- NH2/H-terminated AlN(10-10) (one NH2 on each top-layer Al, one H on each top-layer N), N atom (in CH5AlN; bonded to 2 H and Al; accepting 2 H bonds from N, donating an H bond to N) of the adsorbed product of the step N-AlMe2* + NH3 → N-AlMe(NH2)* + CH4 (earlier: AlMe3 monomer binds at N-H and loses Me as CH4), 1.08 nm⁻² coverage: HSE06 ΔSCF on r2SCAN+rVV10 geometries (remark: its lab check passed, but had no case like this; the product may have lower forms) core-level N 1s binding energy (from the vacuum level of the adsorbate-free surface, calibrated to one measured line) 401.72 eV, core-level N 1s binding-energy shift (relative to the substrate's own line) 0.78 eV